First-principles data

We ran PBEsol on the V_Nb–Cᵢ center in Nb (Im3̄m) (remark: not checked against measurements) and found that its defect formation energy relative to the lowest-energy C site is 2.88 eV.
We ran RPBE on rescaled PBEsol geometries on an unsupported (111) film with a thickness of 2.2 nm, made of Ni (Fm3̄m) (number of atomic layers N = 11) (remark: this method missed its lab check on elements' work functions) and found that its workfunction ϕ is 4.82 eV.
When Na/Ta co-doped SrTiO₃ perovskite (1 Na replacing Sr and 1 Ta replacing Ti per 8 f.u.) (single SQS, relaxed to zero stress) is calculated with HSE06 on r2SCAN+rVV10 geometries (remark: not checked against measurements), the energy with respect to 0.875 SrTiO₃ + 0.125 NaTaO₃ in their perovskite phases is 31.6 meV per formula unit.
We ran PBEsol on HSE06 geometries on Ga on In's site next to Mg on In's site in bixbyite In2O3 (Ia-3) (charge 0, spin 1/2, on the In site with 6 O at a mean 2.18 Å and the In site with 6 O at a mean 2.19 Å, about C1 symmetry, nucleus: Mg with 6 O at 2.09 to 2.19 Å, part of the defect, 2.15 Å from the atom with the most spin) (remark: a lower, rearranged state exists) and found that its CQ(²⁵Mg) is -3.98 MHz and its ∫(ρ↑ − ρ↓) dV over the atom's Voronoi cell is -0.005 electrons.
We ran r2SCAN on HSE06 geometries on Ag_Hf in m-HfO₂ (charge -2, spin 1/2, about C1 symmetry, nucleus: Ag with 4 O at 2.06 to 2.23 Å, part of the defect and with the most spin) (remark: transition-metal guests' couplings missed their lab check; the orbital term is left out, and may be large) and found that its Fermi contact term a for ¹⁰⁷Ag is 112 MHz and its anisotropic ¹⁰⁷Ag hyperfine constant b (A∥ = a + 2b) is 31.8 MHz.
We ran ωB97X-D3(BJ) on the TS for gas-phase protolytic ligand exchange between Co(CH₂CHCH₂)(CO)₃ and CH₃CH(CH₃)OH forming Co(CH₃CH(CH₃)O)(CO)₃ with release of CH₃CHCH₂ (singlet pathway) and found that its length of the breaking Co–C bond is 2.20 Å, its MBO of the breaking Co–C bond is 0.78, its length of the breaking H–O bond is 1.21 Å, its MBO of the breaking H–O bond is 0.41, its forming Co–O bond length is 1.94 Å and its Co–O Mayer bond order (forming bond) is 0.53.
We ran r2SCAN on r2SCAN+rVV10 geometries on a C atom (bonded to 2 H, C and Al; one of 3 alike) of intact adsorbed AlEt3 on β-Si₃N₄(0001):F,NH (6.0 and 6.0 nm⁻²) (adsorbed at an areal density of 0.67/nm²) (remark: at best metastable, as a reacted form is lower) and found that its ground-state Bader charge of C is -0.65 e, its final-state Bader charge of C, including the core-hole charge is -1.31 e, its adsorbate Bader electron gain in the core-hole state (overstates charge transfer) is 0.05 and its highest minus lowest initial-state C 1s core-level shift (CLS) among like atoms is 0.12 eV.
When Au on Al's site at the Al core of the 30° Shockley partial in AlSb (F-43m) (Burgers vector 1/6⟨112⟩, line along ⟨110⟩, glide plane (111), core structure: glide set, with its core atoms paired along the line, one defect per 17.5 Å of line) is calculated with HSE06 on r2SCAN geometries (remark: the same calculation in r2SCAN missed its lab check in Si), the defect–dislocation interaction energy at EF = Eg/2 above the VBM, attraction counted as positive, charge 0 at the core and -2 in bulk is 0.83 eV, the defect–dislocation binding energy for q = 0, positive for attraction is 1.48 eV and the defect–dislocation binding energy for q = -2, positive for attraction is 0.01 eV.
When an ordered monolayer of the amine C4H11N (R-NH2 → RNH2*, R = butyl) on bare tetragonal SrTiO3(001), SrO-ended (4.95 molecules/nm², 3 per cell) is calculated with r2SCAN+rVV10 on rev-vdW-DF2 geometries (remark: this kind of calculation missed its lab check; such changes were mostly too negative), the WF shift vs. uncoated substrate (flat-band vacuum-level step) is -0.23 eV.
When CoAl (Pm3̄m) (under (123)[111̄] shear, all other stress components relaxed) is calculated with PBEsol, the true shear stress τ at γ = 21% is 16.9 GPa, the true shear stress τ at γ = 24.5% is 17.2 GPa, the true shear stress τ at γ = 28% is 17.1 GPa and the true shear stress τ at γ = 31.5% is 16.1 GPa.
When a C atom (in a molecule with no bond to the surface; bonded to 3 H and N; one of 10 alike) of intact adsorbed Ta(NMe2)5 on hydroxylated α-Al₂O₃(0001) surface with 15.3 bridging OH groups per nm² (adsorbed at an areal density of 0.73/nm²) is calculated with r2SCAN+rVV10, the smallest bond length d(C–H) is 1.09 Å, the maximum C–H bond length is 1.10 Å, the bond length d(C-N) is 1.45 Å and the vertical offset Δz from the highest non-H atom of the pre-adsorption surface is 4.4 Å.
When the gas-phase dissociative ionization e⁻ + W(CO)4(PMe3) → W(CO)4⁺ + PMe3 + 2 e⁻ is calculated with ωB97M-V//ωB97X-D3(BJ) (remark: not checked against measurements; far from the other functionals), the thermodynamic threshold (T = 0 K) is 9.99 eV.
When a surface Ta atom (bonded to 5 N, and to Si of the adsorbate; 0.5 Å below the adsorbate-free surface's top heavy atom) beside reacted SiI4 (split into I2Si (on Ta) and 2 × I (on Ta)) on TaN(100) (cubic, clean, distorted) (adsorbed at an areal density of 0.65/nm²) is calculated with r2SCAN ΔSCF on r2SCAN+rVV10 geometries (remark: its lab check passed, but had no case like this; the thin slab distorts; the surface is metastable, as it has a lower form; the slab is probably too thin, so it may be 0.4 eV off; its calibration, in a metal, may not carry over; other products may be lower), the Ta 4f7/2 core-level binding energy (CLBE, Fermi-level reference, aligned to one measured peak) is 23.58 eV.
We ran r²SCAN on the V_B–Si_As center in cubic BAs (global-minimum configuration found for each charge state) (remark: not checked against measurements) and found that its relaxation volume ΔV_rel of the -1 charge state, Fermi energy at the valence band edge is -3.3 Å3, its relaxation volume of the defect with charge -1, electron chemical potential at the CBM is -2.2 Å3, its lowest (most negative or least positive) strain derivative of the formation energy among defect orientations, (001) biaxial tension, charge state -1, Fermi level at the valence band maximum is 8 meV/%, its max. slope of formation energy vs. (001) biaxial tensile strain across orientational variants of the defect, q = -1, EF = VBM is 118 meV/%, its lowest slope of formation energy vs. tensile strain among defect orientations, uniaxial stress along [110], charge -1, Fermi level at the valence band maximum is -40 meV/% and its maximum strain derivative of the defect formation energy over orientations, uniaxial tension along [110], charge state -1, Fermi level at the VBM is 80 meV/%.
When a Ga atom (bonded to 4 O; 2.91 Å from the defect) at an O vacancy holding one H (charge -1; as H on metal; the missing O was bonded to 2 In and 1 Ga; nearest metals In at 2.0 Å, Ga at 2.2 Å, In at 2.3 Å, In at 3.4 Å and Ga at 3.6 Å) in amorphous multicomponent oxide with In, Ga and Zn cations in a mole ratio of 3:1:1 is calculated with r²SCAN (remark: such values missed their lab check; a learned potential made the glass; metals trap two of the electrons, and in HSE06 such forms are almost never as stable as charge +1), the C_Q(⁷¹Ga) is -14.4 MHz and the EFG asymmetry parameter η is 0.54.
When the first-order saddle point on the gas-phase protolysis pathway from WO(OH)F₃ + H₂O to WO(OH)₂F₂ + HF (singlet pathway) is calculated with ωB97X-D3(BJ), the length of the breaking W–F bond is 2.26 Å, the MBO of the breaking W–F bond is 0.35, the length of the breaking H–O bond is 1.22 Å, the MBO of the breaking H–O bond is 0.48, the forming W–O bond length is 2.07 Å and the W–O Mayer bond order (forming bond) is 0.69.
When an O atom (bonded to 2 In and 1 Zn at 1.92 to 2.09 Å) in In-Zn-O in the amorphous phase (In:Zn at. ratio 5:1) (melt-quench model no. 6, without defects) is calculated with r2SCAN with semicore states (remark: such values missed their lab check; a learned potential made the glass), the C_Q(¹⁷O) is 4.67 MHz.
When the band of the bend of OH bonded to Si (mixed with the Si-O stretch of OH bonded to Si; the lower in wavenumber of 2 such; one mode per cell) at the reacting site after the step O-H* + SiMe3(NMe2) → O-SiMe3* + HNMe2 on OH-functionalized 4H-SiC(0001) with one group per top-layer Si atom (1.0 nm² surface cell) is calculated with PBEsol (remark: not checked against measurements; an idealized termination; the product may have lower forms), the infrared band strength per cell for out-of-plane polarisation is 18 km/mol.
We ran LAK on r2SCAN geometries on a Ga atom (bonded to 4 O; 3.64 Å from the defect) at an O vacancy (charge +2; the missing O was bonded to 2 Ga and 1 Zn; nearest metals Zn at 1.5 Å, Ga at 2.1 Å, Ga at 2.9 Å, Zn at 3.1 Å and Ga at 3.3 Å) in Ga-Zn-O in the amorphous phase (Ga:Zn at. ratio 1:1) (remark: such values missed their lab check; a learned potential made the glass; includes a lasting rearrangement of the glass) and found that its C_Q(⁷¹Ga) is -16.8 MHz.
We ran RPBE + defect scattering theory on the V_Al–Nᵢ center in Al₂La (Fd3̄m) (remark: not checked against measurements) and found that its residual resistivity increase per at.% of defects, dilute limit is 43.5 μΩ cm per at.%.
We ran LAK ΔSCF on r2SCAN geometries on a Zn atom (neighbours O at 1.93, 1.94 and 1.95 Å; H at 1.68 Å; nearest metal Ga at 2.82 Å; 1.68 Å from the defect) at an O vacancy with one H 2.1 Å away (charge -1; as H on metal; the missing O was bonded to 1 Ga and 2 Zn; the metals nearest to the vacant site are Ga at 1.4 Å, Zn at 1.7 Å, Zn at 1.7 Å, Zn at 2.9 Å and Ga at 3.2 Å) in Ga-Zn-O in the amorphous phase (Ga:Zn at. ratio 1:5) (remark: not checked against measurements; a learned potential made the glass; metals trap two of the electrons, and in HSE06 such forms are almost never as stable as charge +1; without the cell's charged background, about 0.2 eV higher per unit of positive charge) and found that its core-electron binding energy shift ΔCEBE of Zn 2p from the Zn mean in the defect-free film is -0.30 eV.
When the reaction Ni(dmap)2* → Ni(CH3N(CH3)CH2C(CH3)O)(dmap)* + H* on Al-terminated NiAl(100) (dmap: 1-dimethylamino-2-propoxide) is calculated with harmonic transition-state theory on RPBE//rev-vdW-DF2 (remark: close to its periodic image, so may depend on the cell's size; the barrier may be too low, as DFT didn't follow the whole path), the log10(k_rev/s⁻¹) at 300 °C, per site at unit coverages is 4.6.
We ran PBEsol on HSE06 geometries on Ca on Sn's site in rutile SnO2 (P42/mnm) (charge +1, spin 3/2, about Cs symmetry, nucleus: Ca with 6 O at 2.16 to 2.36 Å, part of the defect, 2.29 Å from the atom with the most spin) (remark: the ground state is unsure; not a gapped ground state in this method; the isotropic part lacks core polarization) and found that its isotropic ⁴³Ca hyperfine coupling a is 1.98 MHz and its anisotropic ⁴³Ca hyperfine constant b (A∥ = a + 2b) is -0.04 MHz.
When a single Mo adatom on Si(100)-(2×1), with one OH and one H on each dimer, and every OH on the same side of the row (including any reaction with the surface) is calculated with HSE06+D3(BJ)//r2SCAN+rVV10 (remark: the same calculation in r2SCAN+rVV10 missed its lab check; may include a change of the surface itself; an atom lies within the surface; it reacts with the surface, and a lower structure may well be missing), the energy released on adsorbing a free atom from vacuum (positive if exothermic) is 3.65 eV.